Simulation summary

Formula	Case	Functional	Remark	Intrinsic-atomic-orbital (IAO) charge of Ga (ground state) [e]
SiO2 on the polar faces of Al0.25Ga0.75N	Ga atom (bonded to 3 N at 1.93 to 2.00 Å and 1 O at 2.10 Å; 0.0 Å from the defect's centre; 0.7 Å into the Al0.25Ga0.75N from the interface at the metal face (0001) of Al0.25Ga0.75N) at a Ga dangling bond (backed by three N) (charge +1; 0.7 Å into the Al0.25Ga0.75N from the interface at the metal face (0001) of Al0.25Ga0.75N) in a stack	hybrid DFT (HSE06)	one small model of the interface	0.98
Al₂O₃ layer on the (0001) surface of GaN	Ga atom (bonded to 1 O at 1.85 Å and 2 N at 1.90 to 1.91 Å; 2.3 Å from the defect's centre; 0.6 Å into the GaN from the interface at the Ga face (0001) of GaN) at an N vacancy with added F (charge +2; 1.3 Å into the GaN from the interface at the Ga face (0001) of GaN) in a stack	hybrid DFT (HSE06)	one small model of the interface; the glass has partly ordered	1.03